First-principles data

We ran OFR2 on the (100) surface plane of CaMg2Cu2 (I4/mmm) (8.3 Å slab) (remark: doubtful) and found that its electronic DOS in a window of about ±0.2 eV centered on the Fermi energy is 0.528 states/eV per atom.
We ran r2SCAN+SOC on the (11-20) surface of BaRh2Zn (R-3m) (4.4 Å film) and found that its electronic DOS in a window of about ±0.2 eV centered on the Fermi energy is 1.071 states/eV per atom.
When a Mn dopant on a Sb site (site 2 of 2) in GeSb2Te4 (R3m) (substituted fraction x = 1/8) is calculated with sX-LDA (remark: doubtful: the moment doesn't fit the electron count, so bands are partly filled on this k-mesh), the theoretical largest energy gap near the Fermi level is 0.399 eV, the theoretical E_LUMO − E_HOMO is 0.000 eV, the total spin magnetic moment of the cell is 4.5 μB and the largest single-site spin moment (m_max) is 4.688 μB.
We ran LDA on a neutral Ca monovacancy (next to 12 Ag, 3 Ca and 1 Ga) in Ca3Ag8Ga (Cm) (36-site supercell) and found that its electronic DOS in a window of about ±0.4 eV centered on the Fermi energy is 0.425 states/eV per atom.
We ran r2SCAN+rVV10 on an Ag dopant on a Ni site in SrCuNiP2 (I-4m2) (substituted fraction x = 1/5) and found that its energy of substitution is 1.0 eV.
When TiCo6Sn6 (P6/mmm) is calculated with PBEsol, the softest optical mode frequency at q = 0 (negative if unstable) is 68.43 1/cm.
We ran PET-MAD-S 1.6 (machine-learned potential) on an In dopant on a Ti site (site 1 of 2) in NbTi3O8 (C2/m) (substituted fraction x = 1/12) and found that its energy of substitution is 3.7 eV.
When a substitutional Cu atom in hcp Ti (substituted fraction x = 1/36) is calculated with HSE06, the electronic DOS in a window of about ±0.4 eV centered on the Fermi energy is 0.662 states/eV per atom.
We ran HISS on a neutral Pb self-interstitial in Ca2ZrPbO6 (R3) (40-site supercell) and found that its theoretical largest energy gap near the Fermi level is 2.536 eV and its theoretical E_LUMO − E_HOMO is 2.536 eV.
When a Sc dopant on a Ca site (next to 12 Al and 4 Ca) in Ca3YAl8 (P3m1) (substituted fraction x = 1/9) is calculated with HSE06, the energy of substitution is -0.3 eV.
When the (001) surface plane of Y2Te3 (Fddd) (6.4 Å slab) is calculated with vdW-DF3-opt2, the ionization potential (IP) is 5.0 eV.
When a Sn dopant on an In site (site 3 of 3) in La3In5 (Cmcm) (substituted fraction x = 1/20) is calculated with r2SCAN, the energy of substitution is -0.5 eV.
When a neutral Hf monovacancy (site 3 of 3) in Hf3W3C4Si2 (P3m1) (48-site supercell) is calculated with PBEsol (remark: doubtful: the cells may differ in a second way, such as a distortion that only some of them made, so their differences needn't come from the stated change), the electronic DOS in a window of about ±0.4 eV centered on the Fermi energy is 0.415 states/eV per atom.
We ran LDA on Li2CdSiTe4 (I-42m) and found that its atomic volume is 29 A^3/atom.
When the (11-20) surface plane of YNi2CuGa4 (R-3m) (4.1 Å slab) is calculated with LDA, the electronic DOS in a window of about ±0.2 eV centered on the Fermi energy is 0.667 states/eV per atom.
We ran r2SCAN+SOC on a Si dopant on a C site (site 4 of 4) in Ta2TiC3 (P-3m1) (substituted fraction x = 1/24) and found that its energy of substitution is 4.2 eV.
When a Cl dopant on a Se site (site 4 of 4) in HfZr2TaSe8 (C2/m) (substituted fraction x = 1/16) is calculated with rVV10, the energy of substitution is -0.9 eV.
We ran r2SCAN on the (110) surface of LaCuIn2 (Cmcm) (8.3 Å film) and found that its theoretical band gap is 0.0 eV.
We ran GAM on Hf5ZrRu6 (Cmmm) (remark: doubtful: it includes the strain energy of another functional's geometry) and found that its heat of formation is -0.7 eV per atom.
When Li2SiF6 (P321) is calculated with PBEsol, the electron effective mass is 0.67 mₑ.
We ran vdW-DF-cx on a Pt dopant on a Ni site (next to 2 In, 6 Ni and 3 Sb) in Ni6In2SnSb (P-6m2) (substituted fraction x = 1/24) (remark: doubtful: it includes the strain energy of another functional's geometry) and found that its energy of substitution is 0.6 eV.
We ran PBEsol on MoRuAl (I4mm) (remark: without LO-TO splitting) and found that its maximum zone-center phonon frequency (no LO-TO splitting) is 356 1/cm.
We ran r2SCAN on MgBeSi2AsP3 (P1) and found that its density is 2.769 g/cc, its ⟨dNN⟩ is 2.277 Å, its lattice constant a is 5.403 Å, its length of lattice vector b is 5.431 Å, its cell length c is 6.473 Å and its mean As–neighbor distance (4 nearest neighbors) is 2.386 Å.
We ran r2SCAN on ordered Ga0.5Al0.5O (R-3m) and found that its theoretical E_LUMO − E_HOMO is 0.000 eV.